DFT results

| Crystal | Symmetry | System | Functional | Result |
|---|---|---|---|---|
| nickel bismuth antimonide (Ni4BiSb3) | Pmm2, no. 25 | - | r²SCAN | volume per atom 17.7 A^3/atom |
| 10 µm of 2H-GaN, doped to 5e15 cm⁻³ | - | - | PBEsol | energy of formation from the binary constituents 0.0 meV/atom |
| titanium tungsten boride (TiW2B4) | Pmma, no. 51 | - | r²SCAN | ρ 11.40 g/cc; decomposition energy ΔEd (compound minus competing phases) 6 meV/atom; cohesive energy Ec 7.17 eV per atom; electronic density of states at the Fermi level N(EF) 0.28 per eV per atom |
| MgBe2O3 | Cmc21 | (110) surface | r²SCAN | E_surf 1.41 J m-2 |